Calculated properties

Crystal	Space group	Case	Functional	Remark	Result
HfZrO4	Pc	interstitial K, an ordered alloy, in the lowest form on its migration path	PBEsol	a rival form or path lies close; not checked against measurements	lowest principal value of the elastic dipole (positive if it expands the crystal) (charge +1, Fermi level at the valence band top) 14.3 eV; middle principal value of the elastic dipole (positive if it expands the crystal) (charge +1, Fermi level at the valence band top) 24.5 eV; highest principal value of the elastic dipole (positive if it expands the crystal) (charge +1, Fermi level at the valence band top) 31.6 eV
α-Al2O3	-	Ga_i defect, in the lowest-lying minimum on its diffusion path	HSE06	a rival form or path lies close; not checked against measurements	lowest principal value of the elastic dipole (positive if it expands the crystal) (charge +1, Fermi level at the valence band top) 28.2 eV; middle principal value of the elastic dipole (positive if it expands the crystal) (charge +1, Fermi level at the valence band top) 28.2 eV; highest principal value of the elastic dipole (positive if it expands the crystal) (charge +1, Fermi level at the valence band top) 50.9 eV
4H-CSi	-	F_C–P_C center, energetically preferred configuration in each charge state	DD-r2SCAN	not checked against measurements	lowest principal value of the elastic dipole (positive if it expands the crystal) (charge +2, Fermi level at the valence band top) 8.8 eV; middle principal value of the elastic dipole (positive if it expands the crystal) (charge +2, Fermi level at the valence band top) 19.3 eV; highest principal value of the elastic dipole (positive if it expands the crystal) (charge +2, Fermi level at the valence band top) 37.8 eV
diamond cubic Si	-	Zn_Si–O_i center, energetically preferred configuration in each charge state	DD-r2SCAN	the pair may not be bound	lowest principal value of the elastic dipole (positive if it expands the crystal) (charge -2, Fermi level at the valence band top) 2.8 eV; middle principal value of the elastic dipole (positive if it expands the crystal) (charge -2, Fermi level at the valence band top) 3.0 eV; highest principal value of the elastic dipole (positive if it expands the crystal) (charge -2, Fermi level at the valence band top) 16.6 eV